At the HSEsol level, the (110) surface of BaSr3Zn2 in C2/m (8.6 Å film) (remark: doubtful: it includes the strain energy of another functional's geometry) shows a surface energy γ of 0.52 J m-2. According to r2SCAN, the (001) facet of Ga2La5 in C2/c, #15 (8.7-Å-thick slab) (remark: doubtful: it includes the strain energy of another functional's geometry) has a surface energy γ of 0.83 J m-2. At the r2SCAN+SOC level, the (11-20) facet of Al3As3InP in R3m, #160 (6.1-Å-thick slab) (remark: doubtful: it includes the strain energy of another functional's geometry) shows a surface energy γ of 0.86 J m-2. At the HSE06 level, the (100) facet of NiSiZr in Imm2, #44 (7.8-Å-thick slab) (remark: doubtful: it includes the strain energy of another functional's geometry) shows a surface energy γ of 2.36 J m-2. At the r2SCAN level, the (010) facet of As2SSc6 in C2/m, #12 (3.7-Å-thick slab) shows a surface energy γ of 1.32 J m-2. At the PBEsol level, the (010) facet of CaIrO4 in P21/c, #14 (10.3-Å-thick slab) (remark: doubtful: the cell isn't fully relaxed) shows a surface energy γ of 0.98 J m-2. According to r2SCAN, the (110) facet of AuTa3 in P4/mmm, #123 (9.5-Å-thick slab) has a surface energy γ of 2.24 J m-2. According to PET-OMat-S (machine-learned potential), the (0001) surface of Mg4In3 in P63/m (10.6 Å film) has a surface energy γ of 0.37 J m-2. According to PET-OMat-S (machine-learned potential), the (110) facet of In5NiPd4 in P4/mmm, #123 (4.5-Å-thick slab) has a surface energy γ of 0.78 J m-2. At the HSE06 level, the (001) facet of BaPt4Si4 in I4/m, #87 (9.2-Å-thick slab) (remark: doubtful: it includes the strain energy of another functional's geometry) shows a surface energy γ of 1.16 J m-2. At the HSE06 level, the (100) facet of Ca2IrLa in Pnma, #62 (3.8-Å-thick slab) (remark: doubtful: it includes the strain energy of another functional's geometry) shows a surface energy γ of 0.57 J m-2. According to HSE06, the (110) facet of PdRh2Ru in P4/mmm, #123 (5.7-Å-thick slab) (remark: doubtful: it includes the strain energy of another functional's geometry) has a surface energy γ of 2.52 J m-2. At the SG4 level, the (100) facet of α-vanadium(V) oxide (5.3-Å-thick slab) (remark: doubtful: it includes the strain energy of another functional's geometry) shows a surface energy γ of 0.26 J m-2. At the HISS level, the (001) facet of C4Ti2V3 in C2/m, #12 (6.3-Å-thick slab) (remark: doubtful: it includes the strain energy of another functional's geometry) shows a surface energy γ of 2.49 J m-2. At the r2SCAN+rVV10 level, the (110) facet of HfMo4Ta5 in P4/mmm, #123 (4.5-Å-thick slab) shows a surface energy γ of 2.92 J m-2. According to r2SCAN+D3(BJ), the (11-20) facet of delta-Al3Pd2 in P-3m1, #164 (8.4-Å-thick slab) has a surface energy γ of 1.80 J m-2. At the r2SCAN level, the (100) facet of Cd2STe in Pmn21, #31 (6.5-Å-thick slab) shows a surface energy γ of 0.35 J m-2. At the PBEsol level, the (110) facet of AlCuNiTi in F-43m, #216 (8.3-Å-thick slab) shows a surface energy γ of 2.08 J m-2. According to r2SCAN+D3(BJ), the (11-20) facet of AsGa5NP3 in R3m, #160 (5.6-Å-thick slab) has a surface energy γ of 0.91 J m-2. At the PBEsol level, the (100) facet of SbSc5Se5 in C2/m, #12 (5.8-Å-thick slab) shows a surface energy γ of 1.45 J m-2. At the TM level, the (110) surface of PdNiIn2 in Fm-3m (9.0 Å film) (remark: doubtful: it includes the strain energy of another functional's geometry) shows a surface energy γ of 1.25 J m-2. According to r2SCAN, the (110) facet of Cu2GaZr in Fm-3m, #225 (8.7-Å-thick slab) has a surface energy γ of 1.71 J m-2. According to HISS+SOC, the (100) facet of CaGa2N4Si in I-42m, #121 (4.9-Å-thick slab) (remark: doubtful: it includes the strain energy of another functional's geometry) has a surface energy γ of 2.26 J m-2. At the EAM (force field) level, the (110) facet of CoMo4Ta5 in P4/mmm, #123 (9.0-Å-thick slab) shows a surface energy γ of 2.14 J m-2. According to SevenNet-0 (machine-learned potential), the (110) facet of AlCo4Ga3 in P4/mmm, #123 (8.0-Å-thick slab) has a surface energy γ of 1.58 J m-2. At the vdW-DF3-opt1 level, the (0001) facet of Au3Cu3Ga in P63/m, #176 (6.7-Å-thick slab) (remark: doubtful: it includes the strain energy of another functional's geometry) shows a surface energy γ of 1.17 J m-2. According to r2SCAN, the (11-20) facet of BaSb2Th in R-3m, #166 (4.6-Å-thick slab) has a surface energy γ of 0.70 J m-2. According to PBEsol+SOC, the (110) facet of AsMnMo in F-43m, #216 (5.9-Å-thick slab) (remark: doubtful: it includes the strain energy of another functional's geometry) has a surface energy γ of 2.56 J m-2. According to SOGGA, the (110) surface of Pd5Zn6 in C2/m (10.5 Å film) (remark: doubtful: it includes the strain energy of another functional's geometry) has a surface energy γ of 1.48 J m-2. At the HSE06 level, the (001) facet of Ag6Au2Mn in C2/m, #12 (12.1-Å-thick slab) (remark: doubtful: it includes the strain energy of another functional's geometry) shows a surface energy γ of 0.84 J m-2. At the PBEsol level, the (110) facet of Bi2GaIn in I-42d, #122 (9.2-Å-thick slab) shows a surface energy γ of 0.36 J m-2. At the PET-OMat-S (machine-learned potential) level, the (11-20) facet of CoPt2Rh in R-3m, #166 (4.0-Å-thick slab) shows a surface energy γ of 2.15 J m-2.